Within HSE06 ΔSCF on r2SCAN+rVV10 geometries, an O atom (bonded to H and C; accepting an H bond from O, donating 2 H bonds to O) of intact adsorbed 2,2,6,6-tetramethyl-3,5-heptanedione (enol) on amorphous Al2O3 with 7.2 OH per nm² (coverage 0.45 per nm²) (remark: not checked against measurements; one small patch, and a learned potential made the glass; the surface is metastable, as it has a lower form) is found to have a core-level O 1s binding-energy shift (relative to O bonded to H and C in gaseous Hthd) of 0.62 eV.